DFT results

formula, symmetry, system, observed, method, formation energy from the elements [eV/atom]
YbV4O8, "P21/c, monoclinic", -, -, DFT (r2SCAN), -2.87
KNbOI4, "C2, monoclinic", -, -, optB86b-vdW, -1.22
HoCoGa3Ge, "I4/mmm, tetragonal", -, -, r²SCAN+rVV10, -0.39
Ba2InO3Br, "P4/nmm, tetragonal", -, -, DFT (r2SCAN), -2.50
LiSb3O8, "P21/c, monoclinic", -, -, DFT (r2SCAN), -1.66
BeGeN2, "Pmc21, orthorhombic", -, -, hybrid DFT (HSE06), -0.69
Li2CdSiO4, Pmn21, -, -, hybrid DFT (HSE06), -2.27
Sr16IrV7O32, P4/mmm, -, -, r²SCAN+U, -2.93
CsCl-type RhBe, -, -, -, DFT (r2SCAN), -0.63
MgCrO4, Cmcm, -, MgCrO4 (phase not stated): formation enthalpy = -318.3 kcal/mol, r²SCAN+rVV10, -2.31
Pr2Mn4Co13, "R3m, rhombohedral", NM calculation, -, DFT (r2SCAN), 0.41
Pr2Co2Al, "Immm, orthorhombic", NM calculation, -, DFT (r2SCAN), -0.07
BaCuBr3, "Pnma, orthorhombic", -, -, r²SCAN+rVV10, -1.60
HfW2N, "P4/nmm, tetragonal", -, -, DFT (r2SCAN), -0.89
DyMn6Ge6, "P6/mmm, hexagonal", -, -, DFT (r2SCAN), -0.29
La6Rh3Pd, "P21/m, monoclinic", -, -, r²SCAN+rVV10, -0.64